Computed values

We ran r2SCAN+D3(BJ) on C$_{5}$H$_{9}$NO$_{6}$S in P$\bar{1}$ (under uniaxial strain of +3% in the [001] direction) (remark: doubtful) and found that its hole mass (harmonic mean over directions) is 4.692 m_e.

When GaInAg$_{2}$O$_{4}$ in P$\bar{3}$m1 is calculated with WC, the hole mass (harmonic mean over directions) is 1.277 m_e.

When CsHBr$_{2}$ in I4/mcm is calculated with r²SCAN (remark: doubtful), the hole mass (harmonic mean over directions) is 1.298 m_e.

When YBrClI in P$\bar{1}$ (under uniaxial strain of +1% in the [010] direction) is calculated with rVV10, the hole mass (harmonic mean over directions) is 3.729 m_e, the energy relative to the unstrained cell is 0.475 meV/atom and the uniaxial stress, positive in tension is 0.487 GPa.

We ran r2SCAN+D3(BJ) on TeAsI in P3m1 and found that its hole mass (harmonic mean over directions) is 0.510 m_e.

We ran PBEsol on Bi$_{4}$Sr$_{4}$K$_{2}$RbCs in I4mm (biaxially strained by +0.8% in the (001) plane) and found that its hole mass (harmonic mean over directions) is 0.682 m_e, its median energy of the optical transitions is 2.823 eV, its energy relative to the unstrained cell is 0.336 meV/atom and its mean in-plane stress, positive in tension is 0.159 GPa.

When Lu$_{2}$OS$_{2}$ in P2$_{1}$/c (pressurized to 2.5 GPa) is calculated with PBEsol, the hole mass (harmonic mean over directions) is 0.657 m_e.

We ran PBEsol on Ga$_{3}$Al$_{5}$N$_{8}$ in C222 (under uniaxial strain of +1.5% in the [100] direction) and found that its hole mass (harmonic mean over directions) is 0.785 m_e, its energy relative to the unstrained cell is 2.760 meV/atom and its uniaxial stress, positive in tension is 6.743 GPa.

We ran PBEsol on NaMgSb in P4/nmm (+2% uniaxial strain along [110]) and found that its hole mass (harmonic mean over directions) is 0.390 m_e, its energy relative to the unstrained cell is 0.938 meV/atom and its uniaxial stress, positive in tension is 0.632 GPa.

We ran mBJ on WZn$_{2}$MgN$_{4}$ in I$\bar{4}$2m and found that its hole mass (harmonic mean over directions) is 0.966 m_e.

When CdAl2O4 in Imma (+3% biaxial strain in the (001) plane) is calculated with r²SCAN, the hole mass (harmonic mean over directions) is 1.099 m_e, the energy relative to the unstrained cell is 15.06 meV/atom and the mean in-plane stress, positive in tension is 7.245 GPa.

When Al$_{4}$In$_{2}$As$_{5}$Sb in P3m1 is calculated with SCAN, the hole mass (harmonic mean over directions) is 0.211 m_e.

We ran PBEsol on YSrF$_{5}$ in P4/mmm (remark: doubtful) and found that its hole mass (harmonic mean over directions) is 3.301 m_e.

We ran SCAN+rVV10 on tetragonal HfSrO$_{3}$ (under uniaxial strain of -1.5% in the [110] direction) (remark: doubtful) and found that its hole mass (harmonic mean over directions) is 2.327 m_e.

When cubic perovskite SnPbO$_{3}$ in Pm$\bar{3}$m is calculated with r2SCAN+rVV10 (remark: doubtful), the hole mass (harmonic mean over directions) is 1.416 m_e.

When PbCs$_{2}$Te$_{2}$ in Ibam (biaxially strained by +2.4% in the (001) plane) is calculated with HSE06 (remark: doubtful), the hole mass (harmonic mean over directions) is 4.618 m_e.